Calculated properties

Task: estimate the PET-MAD-S 1.6 (machine-learned potential) result for RbLiPb2S3 (Cm) (remark: doubtful: it relaxed to a cell whose proportions differ from the given one's by over 8%).
Answer: V/N 30.3 Å³/atom

Q: What does DFT-PBEsol give for LiAlSiGeO6 (P2) (+1% biaxial strain in the (010) plane)?
A: The electron band mass is 0.52 m_0.

Task: estimate the HSE06+D3(BJ) result for AgAuS2 (C2/m) (remark: doubtful).
Answer: theoretical min. direct gap 1.585 eV

Q: What does EAM (force field) give for TiAg6Al5 (Cmmm) (+1% (001) biaxial strain)?
A: The E(ε) − E(0) is 0.870 meV per atom and the mean in-plane normal stress in the tension-positive convention is 0.792 GPa.

Task: estimate the hybrid DFT (HSE06) result for Hf2CrPt (P4/mmm).
Answer: E_form -0.42 eV per atom

Q: What does MACE-MPA-0 (machine-learned potential) give for Ni2Co4Pd (R3m)?
A: The single-crystal elastic constant C44 is 86.47 GPa, the Poisson's ratio νH in the Hill approximation is 0.289, the vL (polycrystal) is 5.906 km s⁻¹, the S-wave velocity of the polycrystalline material is 3.219 km s⁻¹ and the Debye temperature ΘD from the average sound velocity is 470.9 K.

Q: What does MACE-MPA-0 (machine-learned potential) give for HfZr2NbO8 (I4/mmm) (remark: without LO-TO splitting)?
A: The top zone-centre optical mode is 641 cm^-1.

Q: What does DFT (r2SCAN) give for CoPt3Ni4 (Imm2)?
A: The net magnetization is 0.81 μB per atom.